Computed values

| formula | symmetry | system | functional | electron work function [eV] | measured |
|---|---|---|---|---|---|
| RaY2O2 | I4/mmm | (102)-oriented surface | r2SCAN+rVV10 | 2.7 | - |
| TiPd2Cu | I4/mmm | (111)-oriented surface | DFT (r2SCAN) | 4.2 | - |
| Zr4InN2 | Cmcm | (023)-oriented surface | DFT (r2SCAN) | 3.4 | - |
| zirconium monogermanide (ZrGe) | Cmcm | (101)-oriented surface | DFT (r2SCAN) | 4.1 | - |
| BaRh3Si2 | Imma | (211)-oriented surface | DFT (r2SCAN) | 3.6 | - |
| fcc strontium | - | (110)-oriented surface | DFT (r2SCAN) | 2.6 | Sr (fcc, Fm-3m): work function 2.59 eV |
| GdAl3 | Pm-3m | (111) surface | DFT (r2SCAN) | 3.9 | - |
| SrAgO2 | C2/m | (201)-oriented surface | DFT (r2SCAN) | 3.9 | - |